Calculations on rhombohedral MnCr₂TiO₆ (R3) with r2SCAN+U yield an elastic constant (C11) of 342 GPa, an elastic constant (C12) of 162 GPa, an elastic constant (C13) of 144 GPa, an elastic constant (C33) of 297 GPa, an elastic constant (C44) of 98.3 GPa and an elastic constant (C14) of -3.1 GPa. With DFT (r2SCAN), we obtain for trigonal GaSnTaO₆ (P3̄1c) an elastic constant (C11) of 376 GPa, an elastic constant (C12) of 166 GPa, an elastic constant (C13) of 151 GPa, an elastic constant (C33) of 285 GPa, an elastic constant (C44) of 119 GPa and an elastic constant (C15) of 5.2 GPa.